r2SCAN+D4 run on CdZn3SO3 (Pm, monoclinic), antimony dopant on a cadmium site (SbCd), under +1.5% of biaxial strain in the (001) plane (on the ordered crystal's own axes), 1 in 4 (remark: doubtful: it includes the strain energy of another functional's geometry) finished: substitution energy E_sub = 1.7 eV
MACE-MPA-0 (machine-learned potential) run on CsHgSb (P63/mmc, hexagonal), germanium dopant on an antimony site (GeSb), 1 in 8 finished: substitution energy E_sub = 0.8 eV
SCAN run on RbLiO (P63/mmc, hexagonal), mercury dopant on a lithium site (HgLi), 1 in 8 (remark: doubtful: it includes the strain energy of another functional's geometry) finished: substitution energy E_sub = 3.8 eV
DFT (PBEsol) run on Rh3Al (P63/mmc, hexagonal), cadmium dopant on an aluminum site (CdAl), 1 in 6 finished: substitution energy E_sub = 2.2 eV